Calculated properties

r2SCAN gives Mg2CoGa2 (I4/mmm) a modulus of elasticity in shear of 26 GPa and an elastic modulus (E) of 70 GPa.
r2SCAN+U predicts that La$_{2}$AlVO$_{6}$ (C2/m) has a modulus of elasticity in shear of 60 GPa and an elastic modulus (E) of 162 GPa.
r2SCAN gives Nb$_{3}$Re$_{2}$Sb$_{2}$ (I4/mmm) a modulus of elasticity in shear of 30 GPa and an elastic modulus (E) of 75 GPa.
r2SCAN+U gives MgV3O6 (P1) a modulus of elasticity in shear of 63 GPa and an elastic modulus (E) of 158 GPa.
r2SCAN gives Li$_{7}$Hf$_{14}$N$_{18}$ (P$\bar{3}$1m) a modulus of elasticity in shear of 158 GPa and an elastic modulus (E) of 374 GPa.
r2SCAN+U predicts that GdTiSiO$_{5}$ (Pbam) has a modulus of elasticity in shear of 97 GPa and an elastic modulus (E) of 250 GPa.
r2SCAN+rVV10 predicts that InTe (C2/m) has a modulus of elasticity in shear of 12 GPa and an elastic modulus (E) of 30 GPa.
r2SCAN+D4 predicts that W$_{6}$PoSe$_{6}$S$_{5}$ (P31m) has a modulus of elasticity in shear of 35 GPa and an elastic modulus (E) of 85 GPa.
r2SCAN predicts that CuHg$_{2}$GaS$_{4}$ (I$\bar{4}$2m) has a modulus of elasticity in shear of 22 GPa and an elastic modulus (E) of 60 GPa.
r2SCAN gives MgPdTeO$_{6}$ (P321) a modulus of elasticity in shear of 87 GPa and an elastic modulus (E) of 221 GPa.
r2SCAN predicts that MnGa$_{4}$ (Im$\bar{3}$m) has a modulus of elasticity in shear of 68 GPa and an elastic modulus (E) of 162 GPa.
r2SCAN+U predicts that La$_{3}$Bi$_{5}$O$_{12}$ (I2$_{1}$3) has a modulus of elasticity in shear of 31 GPa and an elastic modulus (E) of 83 GPa.
r2SCAN predicts that Be3GePN5 (P-4) has a modulus of elasticity in shear of 175 GPa and an elastic modulus (E) of 417 GPa.
r2SCAN gives Mn2CoNiGe2 (P21/m) a modulus of elasticity in shear of 43 GPa and an elastic modulus (E) of 116 GPa.
r2SCAN predicts that Y$_{7}$Ga$_{16}$Sb (P6/mmm) has a modulus of elasticity in shear of 51 GPa and an elastic modulus (E) of 125 GPa.
r2SCAN predicts that GaBAs$_{2}$ (Pna2$_{1}$) has a modulus of elasticity in shear of 78 GPa and an elastic modulus (E) of 185 GPa.
r2SCAN gives Sr6C32F7 (R3) a modulus of elasticity in shear of 60 GPa and an elastic modulus (E) of 145 GPa.
r2SCAN gives Cs2Rb3Sr2Ta2O8F3 (C2) a modulus of elasticity in shear of 15 GPa and an elastic modulus (E) of 39 GPa.
r2SCAN predicts that Ca2Ta3C5 (P2/m) has a modulus of elasticity in shear of 112 GPa and an elastic modulus (E) of 275 GPa.
r2SCAN gives LaPaTi2N4 (Pmmn) a modulus of elasticity in shear of 107 GPa and an elastic modulus (E) of 271 GPa.
r2SCAN gives HfTi$_{2}$Mo$_{3}$C$_{6}$ (P6$_{3}$22) a modulus of elasticity in shear of 213 GPa and an elastic modulus (E) of 520 GPa.
r2SCAN+rVV10 gives TaTe$_{4}$ (P4/mcc) a modulus of elasticity in shear of 24 GPa and an elastic modulus (E) of 62 GPa.
r2SCAN gives KMoO$_{3}$(OH) (P2$_{1}$2$_{1}$2$_{1}$) a modulus of elasticity in shear of 10 GPa and an elastic modulus (E) of 25 GPa.
r2SCAN gives CoSi$_{4}$ (P3$_{1}$21) a modulus of elasticity in shear of 81 GPa and an elastic modulus (E) of 202 GPa.
r2SCAN predicts that Fe$_{5}$Rh$_{4}$Al (Amm2) has a modulus of elasticity in shear of 109 GPa and an elastic modulus (E) of 278 GPa.
r2SCAN+U gives Rb$_{3}$MoO$_{5}$ (I4/mcm) a modulus of elasticity in shear of 14 GPa and an elastic modulus (E) of 35 GPa.
r2SCAN gives MgPt$_{5}$Si (P4/mmm) a modulus of elasticity in shear of 85 GPa and an elastic modulus (E) of 225 GPa.
r2SCAN predicts that MnPd$_{2}$ (Pnma) has a modulus of elasticity in shear of 61 GPa and an elastic modulus (E) of 161 GPa.
PBEsol predicts that Pt2GeSi (P21/m) has a modulus of elasticity in shear of 68 GPa and an elastic modulus (E) of 180 GPa.
r2SCAN predicts that Zr$_{2}$CrAl$_{3}$ (R$\bar{3}$m) has a modulus of elasticity in shear of 89 GPa and an elastic modulus (E) of 211 GPa.
r2SCAN gives Li$_{4}$Ag$_{5}$CuCd$_{4}$In$_{8}$Ga$_{2}$S$_{24}$ (P$\bar{4}$) a modulus of elasticity in shear of 17 GPa and an elastic modulus (E) of 47 GPa.
r2SCAN gives NiV$_{3}$O$_{9}$ (P$\bar{1}$) a modulus of elasticity in shear of 30 GPa and an elastic modulus (E) of 74 GPa.